First-principles data

formula; case; method; remark; nearest-neighbour As–Hf distance, charge state -3 [angstrom]
ferroelectric orthorhombic hafnium oxide; As_i center; r2SCAN meta-GGA; the guest may have taken a host atom's site; 2.47